First-principles data

Task: estimate the DFT-r2SCAN result for Rh3InPbS2 (space group No. 166).
Answer: bare conduction-electron plasma energy Ep 1.99 eV, minimum unscreened ħω_p over polarizations 1.52 eV, Q_LSP (−ε′/ε″) at 633 nm 0.26, solar energy absorption of an opaque layer 49 %, daylight transmittance of a 10 nm film 34 % and absorptive part ε2 of the interband dielectric function averaged from 800 to 2500 nm 29

Task: estimate the DFT-r2SCAN result for Zr2IrPt (space group No. 38).
Answer: bare conduction-electron plasma energy Ep 4.48 eV, minimum unscreened ħω_p over polarizations 3.75 eV, lowest plasmon energy 13.72 eV, solar energy absorption of an opaque layer 43 %, daylight transmittance of a 10 nm film 23 % and spectral width of the hyperbolic regime 0.00 eV

Q: What does DFT-r2SCAN give for Y2RuPtAl4 (space group Amm2)?
A: The bare conduction-electron plasma energy Ep is 3.63 eV, the minimum unscreened ħω_p over polarizations is 3.14 eV, the lowest plasmon energy is 15.68 eV, the Q_LSP (−ε′/ε″) at 633 nm is 0.10, the solar energy absorption of an opaque layer is 43 % and the daylight transmittance of a 10 nm film is 28 %.

Q: What does DFT-r2SCAN give for Zr3Rh2Au3 (space group No. 189)?
A: The bare conduction-electron plasma energy Ep is 3.52 eV, the minimum unscreened ħω_p over polarizations is 2.87 eV, the lowest plasmon energy is 11.87 eV, the Q_LSP (−ε′/ε″) at 633 nm is 0.17, the solar energy absorption of an opaque layer is 43 % and the daylight transmittance of a 10 nm film is 32 %.

Task: estimate the DFT-r2SCAN result for Sr2Ni3Ge2 (space group No. 51).
Answer: bare conduction-electron plasma energy Ep 2.67 eV, minimum unscreened ħω_p over polarizations 0.92 eV, lowest plasmon energy 13.26 eV, Q_LSP (−ε′/ε″) at 633 nm 0.19, solar energy absorption of an opaque layer 45 % and daylight transmittance of a 10 nm film 34 %

Task: estimate the DFT-r2SCAN result for LaYIr (space group No. 12).
Answer: bare conduction-electron plasma energy Ep 3.88 eV, minimum unscreened ħω_p over polarizations 3.14 eV, lowest plasmon energy 12.84 eV, solar energy absorption of an opaque layer 48 %, daylight transmittance of a 10 nm film 36 % and spectral width of the hyperbolic regime 0.00 eV

Task: estimate the DFT-r2SCAN result for Ca2Ni2GaC (space group No. 71).
Answer: bare conduction-electron plasma energy Ep 3.89 eV, minimum unscreened ħω_p over polarizations 1.98 eV, lowest plasmon energy 13.63 eV, solar energy absorption of an opaque layer 51 %, daylight transmittance of a 10 nm film 37 % and spectral width of the hyperbolic regime 0.00 eV

Q: What does DFT-r2SCAN give for MgPtCuZn (space group No. 216)?
A: The bare conduction-electron plasma energy Ep is 8.16 eV, the lowest plasmon energy is 13.29 eV, the Q_LSP (−ε′/ε″) at 633 nm is 3.4, the solar energy absorption of an opaque layer is 20 %, the daylight transmittance of a 10 nm film is 52 % and the absorptive part ε2 of the interband dielectric function averaged from 800 to 2500 nm is 29.

Task: estimate the DFT-r2SCAN result for Co2Pt3 (space group No. 139).
Answer: bare conduction-electron plasma energy Ep 6.69 eV, minimum unscreened ħω_p over polarizations 5.22 eV, Q_LSP (−ε′/ε″) at 633 nm 0.51, solar energy absorption of an opaque layer 29 %, daylight transmittance of a 10 nm film 16 % and spectral width of the hyperbolic regime 0.00 eV

Task: estimate the DFT-r2SCAN result for LiPt2 (space group No. 227).
Answer: bare conduction-electron plasma energy Ep 5.74 eV, lowest plasmon energy 15.15 eV, Q_LSP (−ε′/ε″) at 633 nm 0.74, solar energy absorption of an opaque layer 29 %, daylight transmittance of a 10 nm film 20 % and absorptive part ε2 of the interband dielectric function averaged from 800 to 2500 nm 41

Q: What does DFT-r2SCAN give for CrMn2B4 (space group No. 71)?
A: The bare conduction-electron plasma energy Ep is 3.97 eV, the minimum unscreened ħω_p over polarizations is 3.48 eV, the solar energy absorption of an opaque layer is 45 %, the daylight transmittance of a 10 nm film is 22 %, the spectral width of the hyperbolic regime is 0.00 eV and the absorptive part ε2 of the interband dielectric function averaged from 800 to 2500 nm is 30.

Task: estimate the DFT-r2SCAN result for CaAuIn6 (space group No. 123).
Answer: bare conduction-electron plasma energy Ep 5.08 eV, minimum unscreened ħω_p over polarizations 4.44 eV, lowest plasmon energy 10.90 eV, Q_LSP (−ε′/ε″) at 633 nm 0.40, solar energy absorption of an opaque layer 31 % and daylight transmittance of a 10 nm film 13 %